Simulation summary

L12 FePt3 (Pm-3m) was studied in MACE-MPA-0 (machine-learned potential) (remark: not the ground state), where its bulk modulus equals 248 GPa.

gallium aluminum arsenide (GaAl2As3) (Imm2) was studied in GFN1-xTB (tight binding), where its bulk modulus equals 63 GPa.

molybdenum antimonide (MoSb) (P-6m2) was studied in PBE, where its bulk modulus equals 141 GPa.

Within PBEsol, HfSnSi2O8 (Pmmm) is found to have a bulk modulus of 234 GPa.

Al3GaSb2As2 (Fmm2) was studied in PBEsol, where its bulk modulus equals 58 GPa.

strontium lead oxide (SrPbO3) (Pm-3m) was studied in PBE, where its bulk modulus equals 102 GPa.

Within SevenNet-l3i5 (machine-learned potential), Al3Te2S (P-3m1) is found to have a bulk modulus of 56 GPa.

zirconium nitride (Zr2N) (P42/mnm) was studied in PBEsol, where its bulk modulus equals 188 GPa.